compound, system, method, remark, result
unsupported (-111) nanosheet comprising 5 cationic layers of m-ZrO2 (P21/c), "NH groups replacing surface oxygen one for one, 2 per 44 Å² on each face", r2SCAN+rVV10, not checked against measurements, "effective coordination number in cation layer 1 from the surface, averaged over both faces 6.0; effective coordination number in cation layer 2 from the surface, averaged over both faces 6.8; effective coordination number in cation layer 3 from the surface, averaged over both faces 6.7"
"unsupported c-HfO2(111) film (P-43m, 5 cation layers)", "double-sided H2O adsorption, 4 per side per 44 Å² cell", r2SCAN+rVV10, "not checked against measurements; the film left that phase as it relaxed, and what it became depends on the search; some molecules are loosely bound and turn easily; sensitive to the arrangement of H", CN_eff (cation layer 1 from the higher-E_vac side) 6.2; CN_eff (cation layer 2 from the higher-E_vac side) 6.1; CN_eff (cation layer 3 from the higher-E_vac side) 6.1; CN_eff (cation layer 4 from the higher-E_vac side) 6.1; CN_eff (cation layer 5 from the higher-E_vac side) 6.1